Simulation summary

When ZrV2Ga4 in I4/mmm is calculated with r2SCAN meta-GGA, the largest local spin moment inside an integration sphere is 1.43 μ_B.

We ran r2SCAN meta-GGA on VMn2Zn in P4/mmm and found that its largest local spin moment inside an integration sphere is 3.58 μ_B.

When SrAg7F12 in Cm is calculated with r2SCAN meta-GGA, the largest local spin moment inside an integration sphere is 0.48 μ_B.

When SrMg2MnSe4 in Cmcm is calculated with r2SCAN meta-GGA, the largest local spin moment inside an integration sphere is 4.09 μ_B.

We ran r2SCAN+U on SrMnO2I in Cmcm and found that its largest local spin moment inside an integration sphere is 3.24 μ_B.

When MnSb2Se4 in C2/m is calculated with r2SCAN+rVV10, the largest local spin moment inside an integration sphere is 4.37 μ_B.

We ran r2SCAN+U on LaMgMnSnO6 in Pc and found that its largest local spin moment inside an integration sphere is 3.29 μ_B, its average spin splitting in the highest 1 eV of occupied states is 0.016 eV and its mean spin splitting ⟨ΔEs⟩ of the empty bands (lowest 1 eV) is 0.012 eV.

When Fr3Mn2Br7 in I4/mmm is calculated with r2SCAN+U+rVV10, the largest local spin moment inside an integration sphere is 4.53 μ_B.